Computed values

Calculations on the reaction O-H* + Ru(chd)(CO)3 → O-Ru(CO)3(chd·H)* (Ru(chd)(CO)3 = tricarbonyl(1,3-cyclohexadiene)ruthenium) at a full inhibitor layer of acetic acid (bound by AcOH + OH* → C2H3O2* + H2O; 0.7 per nm²) on amorphous SiO2 with a methylated surface, used as a model of SiOCH, having 2.8 Si-CH3 and 1.4 OH per square nanometer (in-plane cell area 1.45 nm², pressure of the gas 10 Pa) with transition-state theory on optB88-vdW//r2SCAN+rVV10 (remark: not checked against measurements; a higher saddle may lie on the way; an unconfirmed saddle; one patch of a glass that a learned potential made; the slab may have a lower form; with estimated vibrations) yield a common logarithm of the forward reaction rate coefficient (per second, from the adsorbed state) at 250 °C of -15.2.
Calculations on the reaction RuCpEt(CO)2 → Ru(C5H5)Et(CO)* + CO (RuCpEt(CO)2 = dicarbonyl(cyclopentadienyl)(ethyl)ruthenium) at a full inhibitor layer of acetylacetone (enol) (bound by Hacac + NH2* → C5H7O2* + NH3; 3.4 per nm²) on amorphous Si3N4 film surface with NH2 and NH site densities of 4.3 and 4.3 nm⁻², respectively (in-plane cell area 1.16 nm², pressure of the gas 10 Pa) with transition-state theory on rev-vdW-DF2//r2SCAN+rVV10 (remark: not checked against measurements; a structure isn't fully relaxed; from a constrained structure, not a true saddle; its edge-sharing tetrahedra may be unusually reactive; one patch of a glass that a learned potential made; the slab has a lower form; with estimated vibrations) yield a common logarithm of the forward reaction rate coefficient (per second, from the adsorbed state) at 250 °C of -60.4.